{"formula": "Ta3S2", "sg": "Aem2", "case": "for T = 300 K", "xc": "r²SCAN", "remark": "metallic, and in good metals electrons carry most of the heat; the lattice part leaves out scattering by electrons, so may be too high", "phonon thermal conductivity [W m-1 K-1]": 13, "isotope-pure lattice thermal conductivity (LTC) [W m-1 K-1]": 13, "lattice thermal conductivity at a grain size of 100 nm [W m-1 K-1]": 6.6, "thermal diffusivity of the lattice [mm²/s]": 6.5, "heat capacity at constant volume (C_v) [MJ/(m³ K)]": 2.04, "anharmonic linewidth/frequency (heat-capacity-weighted, %)": 0.32}
{"formula": "MnRh2Te2Se2", "sg": "C2/m", "case": "at 300 K", "xc": "r²SCAN", "remark": "metallic, and in good metals electrons carry most of the heat; the lattice part leaves out scattering by electrons, so may be too high", "phonon thermal conductivity [W m-1 K-1]": 3.2, "isotope-pure lattice thermal conductivity (LTC) [W m-1 K-1]": 3.2, "lattice thermal conductivity at a grain size of 100 nm [W m-1 K-1]": 2.5, "thermal diffusivity of the lattice [mm²/s]": 1.8, "heat capacity at constant volume (C_v) [MJ/(m³ K)]": 1.83, "anharmonic linewidth/frequency (heat-capacity-weighted, %)": 1.8}
{"formula": "BeGeN2", "sg": "Pna2_1", "case": "for T = 300 K", "xc": "r²SCAN", "κ_ph ∥ a [W m-1 K-1]": 65, "lattice contribution to the b-axis thermal conductivity [W m-1 K-1]": 69, "lattice thermal conductivity along the c axis [W m-1 K-1]": 68}
{"formula": "epsilon-vanadyl phosphate", "sg": "Cc", "case": "for T = 300 K", "xc": "r²SCAN", "κ_ph ∥ a [W m-1 K-1]": 8.1, "lattice contribution to the b-axis thermal conductivity [W m-1 K-1]": 3.5, "lattice thermal conductivity along the c axis [W m-1 K-1]": 7.1}